Computed values

one Cd atom on free-standing monolayer 1H-WS2 with two neighbouring empty S columns; r2SCAN+rVV10 (remark: not checked against measurements); out-of-plane migration barrier through the layer from the landing site 3.07 eV
H adatom on Co/Si-terminated CoSi(100) at an initial I coverage of 6.0 nm⁻², in-plane cell area 1.17 nm²; rev-vdW-DF2; sum of net atomic Bader charges over the adsorbate -0.20 e; adsorption-induced work function change -0.03 eV; highest unscaled harmonic adsorbate frequency ω_max 1305 cm^-1
bare NiSi(010), in the setting Pnma, whose b is the shortest axis, surface Si atom (bonded to 4 Ni and Si, and to O of the adsorbate; level with the adsorbate-free surface's top heavy atom) beside intact adsorbed Si(OEt)4, coverage 0.44 per nm²; PBEsol ΔSCF on r2SCAN+rVV10 geometries (remark: its lab check passed, but had no case like this; the thin slab distorts; the surface is metastable, as it has a lower form); Si 2p3/2 core-level binding energy (CLBE, Fermi-level reference, aligned to one measured peak) 100.25 eV; XPS chemical shift of Si 2p3/2 from the substrate component 0.48 eV
dimerized 2×1 (100) surface of Si0.5Ge0.5 with one hydrogen atom chemisorbed on each dimer atom, band of the C-C stretch of CH3 bonded to C (mixed with the N-C stretch of CH2 bonded to C and N; the lower in wavenumber of 2 such; 2 modes per cell) at the reacting site after the step Si-H* + Hf(NEtMe)4 → Si-Hf(NEtMe)3* + HNEtMe, in-plane cell area of 1.2 nm²; r2SCAN+rVV10 (remark: not checked against measurements; one random arrangement of the alloy; the product may have lower forms); infrared intensity I_⊥ (per cell, field perpendicular to the surface plane) 5.2 km/mol
clean Ge(111) 2×2 surface with Ge adatoms, reaction Si(SiH3)4(g) → Si(SiH3)3* + SiH3* (dissociative adsorption; Si(SiH3)3 goes to the Ge adatom and SiH3 to the Ge rest atom) at an adatom and the nearest rest atom (bare Ge and bare Ge), A = 1.66 nm² per surface cell; r2SCAN+rVV10 (remark: this method missed its lab check on barriers); E_a (relative to the adsorbed state) 0.51 eV; transition-state energy relative to the separated reactants -0.06 eV; activation energy for the back reaction 1.54 eV; energetic span of the reaction path (largest rise from any state to a later one) 0.51 eV
CuAu-type In0.5Ga0.5As, silicon-for-gallium substitution, In and Ga in alternate (001) planes (the real alloy is mostly random), charge +1, D2d symmetry, local vibrational mode: the highest of 2, 2-fold degenerate; r²SCAN; Δω_harm (²⁸Si→³⁰Si at defect Si) -9.9 cm^-1
reaction Rh(cod)(Cp)* → Rh(Cp)* + cod* on Rh(111) precovered with 7.6 O per nm², 1.57 nm² cell, cod: 1,5-cyclooctadiene; r2SCAN+rVV10//rev-vdW-DF2 (remark: the same calculation in rev-vdW-DF2 missed its lab check on clean surfaces' barriers; the layer rearranges into a higher form than its reference, and a lower one may exist; the layer has a lower arrangement that the search missed; the saddle has no imaginary mode on a rigid slab; the energy of spin polarization is rev-vdW-DF2's; the search may have missed a lower arrangement of the layer; DFT didn't follow the whole path; the slab's lower magnetic state isn't used); energy barrier for the surface reaction from the adsorbed initial state 1.97 eV
CH3CHCHC(CH3)O on the Al/Cu-terminated (101) facet of the θ phase of CuAl2; r2SCAN+rVV10//rev-vdW-DF2 (remark: the same calculation in rev-vdW-DF2 missed its lab check on binding energies); adsorption Gibbs free energy ΔG_ads(T, p) at T = 200 °C and p = 10 Pa, harmonic approximation -0.73 eV; adsorption Gibbs free energy ΔG_ads(T, p) at T = 300 °C and p = 10 Pa, harmonic approximation -0.44 eV; adsorption Gibbs free energy ΔG_ads(T, p) at T = 400 °C and p = 10 Pa, harmonic approximation -0.15 eV
bare Ir(111), Cl atom (bonded to Si, and to Ir of the surface) of intact adsorbed SiMe2Cl2, coverage 0.98 per nm²; PBEsol ΔSCF on r2SCAN+rVV10 geometries (remark: its lab check passed, but had no case like this; at best metastable, as a reacted form is lower); Cl 2p3/2 core-level binding energy (CLBE, Fermi-level reference, aligned to one measured peak) 199.26 eV
5-atom Ru cluster on TiN(111) capped by 1 ML NH occupying the N sites of the following layer; r2SCAN+rVV10 (remark: an idealized termination; this method missed its lab check; reactions weren't searched for, so a lower one may exist); energy of the configuration with broken surface bonds relative to the lowest-energy intact one -3.69 eV
amorphous In2O3, O atom (bonded to 4 In; 2.69 Å from the defect) at an O vacancy holding one H (charge +1; as H on metal; the missing O was bonded to 4 In; nearest metals In at 2.1 Å, In at 2.1 Å, In at 2.4 Å, In at 2.5 Å and In at 3.5 Å); r²SCAN (remark: not checked against measurements; a learned potential made the glass; without the cell's charged background, about 0.2 eV higher per unit of positive charge; with the core hole its sign may differ); O 1s XPS binding energy shift (initial-state approximation) referenced to the mean of all O sites in the defect-free film 0.49 eV; initial-state ΔBE(O 1s) vs. the same atom without the defect 0.12 eV
(110) ZnF2 surface, reaction Zn* + 2 F* + Htfac(g) → Zn vacancy + ZnF(tfac)(g) + HF(g) (tfac = trifluoroacetylacetonate) at a top Zn atom (originally bonded to 5 F), surface area of 1.65 nm² per cell; RPBE//r2SCAN+rVV10 (remark: r2SCAN+rVV10 missed its lab check on which materials etch); ΔE_overall per atom removed 1.61 eV
CHC* decomposition to CH* and C* over Si/Ti-terminated TiSi2(131) (C54 phase, a < b < c); optB88-vdW//rev-vdW-DF2 (remark: not checked against measurements; the surface itself rearranges); ΔE_r (each adsorbed species calculated separately) -0.09 eV
one Br atom on free-standing graphene with a 21.8° tilt boundary of pentagons and heptagons; r2SCAN+rVV10 (remark: r2SCAN+rVV10 missed the one such barrier measured; bonds of the sheet break open); energy at the permeation saddle point (free-atom limit taken as zero) 9.93 eV; relative energy at the transition state for passing through the sheet (reference ½ Br2) 11.09 eV; energy relative to an adatom on the pristine sheet, at the transition state for passing through 10.67 eV
fifth intermediate in the aqueous cleavage of the Si-N bond of Si(OSiH3)(NH2)2-NHSiH3 (a cluster model of silicon oxynitride) by water (helped by NH3), 3 further explicit waters, etchant at 1 mol/L, associative path; at this point: adduct; B3LYP-D4/C-PCM; r(Si–N_leaving) 2.011 Å
clean Cu(111), surface Cu atom (bonded to H and 9 Cu; 0.1 Å above the adsorbate-free surface's top heavy atom; one of 3 alike) beside the adsorbed product of the step B2H6 → H* + B2H5* (B2H6 dissociates at its B-H bond), surface coverage 1.14 nm⁻²; PBEsol ΔSCF on r2SCAN+rVV10 geometries (remark: its lab check passed, but had no case like this; the product may have lower forms); Cu 2p3/2 core-level binding energy (CLBE, Fermi-level reference, aligned to one measured peak) 932.70 eV; XPS chemical shift of Cu 2p3/2 from the substrate component -0.11 eV
low-cristobalite SiO2(101) carrying 4.9 single (Q³) SiOH groups per 100 Å², reaction In-O-H* + Ti(OMe)4 → In-O-Ti(OMe)3* + MeOH (next cycle's ligand exchange; following O-H* + InMe3 → O-InMe2* + CH4 and then O-InMe2* + H2O → O-InMe(OH)* + CH4 and then O-InMe(OH)* + H2O → O-In(OH)2* + CH4; the grafted In is bonded to one O and one OH of the surface), in-plane supercell area of 1.63 nm²; r2SCAN+rVV10 (remark: the starting surface has a lower form); length of the newly formed Ti–O bond in the product 1.77 Å
Ru (space group P63/mmc), adsorbed atomic I on the (0001) surface, unreconstructed, with the A step (close-packed, with a square microfacet), on the vicinal (01-19) surface with terraces 10.5 Å wide on average, between A and B steps in turn, one I per 8.1 Å of step, with I in the terrace's middle, in an hcp hollow, bonded to 3 Ru of the terrace; r2SCAN+rVV10 on rescaled PBEsol geometries (remark: not checked against measurements); relative energy ΔE with respect to the most favorable terrace site 0.06 eV
Sr-substituted Pbca Hf0.5Zr0.5O2 (antipolar orthorhombic), Sr/(all cations) = 3.12%, compensating O vacancy site fraction = 1.56%, ε_xx = ε_yy = +2% referred to the polar phase's (001) plane, this phase's own lowest-energy orientation, one SQS realization, Zr16Hf15SrO63; r2SCAN+rVV10; mean q_B(Sr) 1.61 e; mean q_B(Hf) 2.73 e; mean q_B(Zr) 2.68 e; mean q_B(O) -1.36 e
amorphous multicomponent oxide with In, Ga and Zn cations in a mole ratio of 1:1:2, O atom (of those within 4 Å) whose 1s level changes most at interstitial H (charge -1); LAK on r2SCAN geometries (remark: such values missed their lab check; a learned potential made the glass; some sites include a lasting rearrangement of the glass; most sites probably have a lower form); mean magnitude of the ¹⁷O quadrupolar coupling constant C_Q over the 3 sites coordinated by 1 In and 2 Ga 4.60 MHz; magnitude of the ¹⁷O quadrupole coupling constant C_Q (e²qQ/h), mean of 5 sites bonded to 1 In, 1 Ga and 1 Zn 4.48 MHz
polar Pca2₁ Hf0.5Zr0.5O2 with cation-site Sc and anion-site H fractions of 3.12% and 1.56% respectively, stress-free, single Zr16Hf15ScO63H special quasirandom structure, collective polarization reversal through the nonpolar tetragonal intermediate; r2SCAN+rVV10 (remark: not checked against measurements); ΔE_sw (switching barrier) 59.9 meV per formula unit; ΔE(reversed − initial), same dopant site occupancy 4.0 meV per formula unit; ferroelectric polarization P_s along c, half of the total reversal 2P_s 52.5 μC cm⁻²
reactant complex of the gas-phase reaction MoO2(acac)2 + C6H5OH → MoO2(OC6H5)(acac) + Hacac, singlet; second reactant: a molecular model of a phenolic hydroxyl; surface modeled: an oxidised carbon mask, or a resist; Hacac: acetylacetone (enol), acac: acetylacetonate; ωB97M-V//ωB97X-D3(BJ) (remark: not checked against measurements); ΔH(298 K) relative to separated reactants -52.6 kJ/mol
atomic H adsorbed on Al/Sc-terminated Al3Sc(111) precovered with 2.5 (MeCp) per nm², in-plane cell area 2.03 nm²; rev-vdW-DF2 (remark: this method missed its lab check on clean surfaces; the surface itself rearranges; may include a further rebuilding of the surface); formation energy relative to H2(g) -0.34 eV
otherwise H-covered GaN(0001), reaction N2H4(g) + C2H5* → N2H3* + C2H6(g) (exchange with a surface group; the molecule's H atom bonds to the surface group's C atom, and the rest of the molecule stays on the surface) at a surface Ga atom, H on three top atoms in four, a neighbouring Ga bears H, 1.05 nm² cell; HSE06-D3(BJ)//r2SCAN+rVV10 (remark: not checked against measurements); energy of adsorption before reaction, with negative values for bound states -1.95 eV; reaction energy after desorption of the gaseous product, relative to the separated reactants -0.53 eV; reaction energy ΔE, separated reactants → adsorbed products (before desorption) -0.67 eV; desorption energy of the volatile product 0.15 eV
amorphous multicomponent oxide with In, Ga and Zn cations in a mole ratio of 2:1:2, Ga atom (neighbours O at 1.82, 1.82, 1.90 and 1.95 Å; nearest metal Ga at 2.79 Å; 1.64 Å from the defect) at an O vacancy (charge +2; the missing O was bonded to 2 In, 1 Ga and 1 Zn; nearest metals Ga at 1.6 Å, Zn at 1.9 Å, In at 2.5 Å, In at 2.7 Å and In at 3.3 Å); LAK ΔSCF on r2SCAN geometries (remark: not checked against measurements; a learned potential made the glass; includes a lasting rearrangement of the glass; without the cell's charged background, about 0.2 eV higher per unit of positive charge); gallium 2p core-level binding energy minus its mean value in the film without defects 0.58 eV
cubic TaC (space group Fm-3m), bromine interstitial migration, host C pushed off its site and replaced by Br in the relaxed initial state; RPBE + harmonic transition-state theory on rescaled r2SCAN geometries and vibrations (remark: not checked against measurements; the small cell strains the interstitial, raising its energy; the small cell strains the saddle, raising its energy; a lower path may have been missed; most of the impurity would be trapped at vacancies, so a measured diffusivity would be lower); base-10 logarithm of the diffusivity D (m²/s) at 100 °C -64.9; base-10 logarithm of the diffusivity D (m²/s) at 400 °C -39.3; base-10 logarithm of the diffusivity D (m²/s) at 800 °C -27.5; activation energy for diffusion from the Arrhenius slope at 400 °C 4.25 eV; log₁₀[D₀/(m² s⁻¹)] at 400 °C -7.5
AlAs (space group F-43m) doped with 6.8×10²⁰ cm⁻³ Te occupying 3.12% of the As sublattice, periodic dopants in the neutral charge state, lattice vectors of the r2SCAN-relaxed undoped host, spin-orbit effects omitted; r²SCAN (remark: not checked against measurements); free-electron count per dopant 1
gas-phase dissociative ionization e⁻ + AsMe2(NiPr2) → AsMe2 + NiPr2⁺ (rearranged) + 2 e⁻; PBE0-D3(BJ)//ωB97X-D3(BJ) (remark: not checked against measurements); thermochemical reaction threshold ΔE(0 K) 6.89 eV
amorphous In-Ga oxide (In:Ga = 2:1), O atom (bonded to 2 In and 2 Ga; 3.43 Å from the defect) at an O vacancy (charge +2; the missing O was bonded to 2 In and 1 Ga; nearest metals In at 2.2 Å, In at 2.2 Å, Ga at 2.9 Å, In at 3.1 Å and Ga at 3.2 Å); LAK on r2SCAN geometries (remark: such values missed their lab check; a learned potential made the glass; the sign means little, as η is near 1); nuclear quadrupole coupling constant C_Q of ¹⁷O 1.71 MHz
anatase TiO2 (space group I41/amd), vanadium-for-titanium substitution, charge 0, spin 1/2, about Cs symmetry, nucleus: O with 2 Ti at 1.88 to 1.90 Å and 1 V at 2.08 Å, 2.08 Å from the atom with the most spin; r2SCAN on HSE06 geometries; ¹⁷O quadrupolar coupling constant C_Q 1.38 MHz; site spin magnetisation (Voronoi-cell integration) 0.015 electrons
F on O's site in amorphous In-Ga-Zn oxide (In:Ga:Zn = 3:1:1), mean over sites; HISS + transition-state theory with r2SCAN prefactors (remark: a learned potential made the glass; not checked against measurements; a lower hop is often missed; one hop doesn't show how mobile it is); log10 of the lowest-barrier hop rate per second, charge +1, F moving to another site, at 100 °C -6.7; log10 of the lowest-barrier hop rate per second, charge +1, F moving to another site, at 250 °C -1.1; log10 of the lowest-barrier hop rate per second, charge +1, F moving to another site, at 400 °C 2.0
zinc-blende AlAs (space group F-43m), C on As's site next to O on As's site, charge 0, Cs symmetry, local vibrational mode: the 2nd highest of 12 found about its light atoms; RPBE at r2SCAN's lattice (remark: further local modes may be missing); harmonic wavenumber for a supercell of 64 lattice sites with single-k-point sampling 613 cm^-1